{"compound": "H interstitial in amorphous Ga-Zn-O (Ga:Zn = 5:1)", "system": "mean over the 11 sites having 1 Ga and 1 Zn as neighbours", "method": "hybrid DFT (HSE06)", "remark": "a learned potential made the glass; not checked against measurements", "min. hopping barrier (single hop), H moving among metals, charge state -1 [eV]": 0.87}
{"compound": "H_O in a-InGaZnO₄ (cooling rate 3 K/ps)", "system": "averaged over sites", "method": "DFT (r2SCAN)", "remark": "a learned potential made the glass; not checked against measurements; in r2SCAN it would probably ionise first at some sites", "min. hopping barrier (single hop), H moving among metals, charge state +1 [eV]": 1.68, "smallest single-jump barrier for metal-bonded H to form a hydroxyl group, charge state +1 [eV]": 1.29}
{"compound": "an O vacancy holding two H in amorphous In-Ga oxide (In:Ga = 1:5)", "system": "mean over sites", "method": "DD-PBE0", "remark": "a learned potential made the glass; not checked against measurements", "min. hopping barrier (single hop), H moving among metals, charge state 0 [eV]": 1.01, "minimum elementary-step reaction barrier from two metal-coordinated H to one metal-coordinated H plus a hydroxyl (defect charge 0) [eV]": 1.30, "minimum elementary-step reaction barrier from two metal-coordinated H to H₂ (defect charge 0) [eV]": 1.62}
{"compound": "hydrogen interstitial defect in amorphous In-Ga-Zn oxide of metal composition In:Ga:Zn = 1:3:2", "system": "averaged over 5 sites with the hydroxyl O coordinated by 1 Ga and 1 Zn", "method": "hybrid DFT (HSE06)", "remark": "a learned potential made the glass; not checked against measurements", "minimum one-hop energy barrier, proton to another O atom, q = +1 [eV]": 0.60}
{"compound": "interstitial H in amorphous In-Ga-Zn oxide (In:Ga:Zn = 4:1:1)", "system": "mean over sites", "method": "DFT (r2SCAN)", "remark": "a learned potential made the glass; not checked against measurements; in r2SCAN it would probably ionise first at some sites", "min. hopping barrier (single hop), H moving among metals, charge state -1 [eV]": 0.86}
{"compound": "oxygen vacancy in amorphous Ga–Zn–O (Ga:Zn = 1:2)", "system": "averaged over sites", "method": "DD-PBE0", "remark": "a learned potential made the glass; not checked against measurements", "smallest single-jump barrier for the vacancy to move, charge +2 [eV]": 0.79}
{"compound": "two H trapped at one O vacancy in amorphous In–Ga–O with an In:Ga cation ratio of 2:1", "system": "averaged over sites", "method": "HSE06 (relaxed in HSE06)", "remark": "a learned potential made the glass; not checked against measurements; in r2SCAN it would probably ionise first at most sites", "min. hopping barrier (single hop), H moving among metals, charge state 0 [eV]": 0.93}
{"compound": "O vacancy capturing one H in amorphous In-Zn-O (In:Zn = 5:1)", "system": "averaged over sites", "method": "HISS", "remark": "a learned potential made the glass; not checked against measurements; only 10 of 21 sites gave a value; in r2SCAN it would probably ionise first at most sites", "min. hopping barrier (single hop), H moving among metals, charge state +1 [eV]": 1.58}